DFT results

Task: estimate the GFN1-xTB (tight binding) result for NTi (under uniaxial strain of +2% in the [001] direction).
Answer: lowest optical phonon at the zone centre (negative if imaginary) 234.9 cm⁻¹